RPBE predicts that diffusion of the interstitial Cu along the Σ3 (112)[1-10] symmetric tilt grain boundary in rock-salt TiN (remark: not checked against measurements) has an E_segr vs the same defect in bulk TiN (<0 = bound) of -5.76 eV.